DFT results

Task: estimate the PET-MAD-S 1.6 (machine-learned potential) result for In3PBi2 (space group P3m1).
Answer: energy of formation -0.10 eV/atom

Q: What does HSE06 hybrid DFT give for ordered AlTa0.5Nb0.5O4 (space group Imm2)?
A: The energy of formation is -2.94 eV/atom.

Q: What does HSE06 hybrid DFT give for AgZnZr2 (space group Pmm2) (remark: doubtful: it includes the strain energy of another functional's geometry)?
A: The energy of formation is -0.07 eV/atom.

Task: estimate the MACE-MPA-0 (machine-learned potential) result for Al2Nb2Ru5Ti (space group P4/mmm).
Answer: energy of formation -0.56 eV/atom

Task: estimate the GGA-PBEsol result for Se3SnTe3Zr2 (space group Cm) (remark: doubtful: it includes the strain energy of another functional's geometry).
Answer: energy of formation -0.76 eV/atom

Q: What does PET-OMAD-S (machine-learned potential) give for AsBr3CdCl3Rb (space group P1)?
A: The energy of formation is -1.06 eV/atom.

Task: estimate the BLYP result for InPdSr (space group P-6m2).
Answer: energy of formation -0.69 eV/atom

Q: What does DFT-LDA give for tetragonal potassium azide (remark: doubtful: it includes the strain energy of another functional's geometry)?
A: The energy of formation is -0.43 eV/atom.
When it is measured, the formation enthalpy is -1.4 kJ/mol (298 K).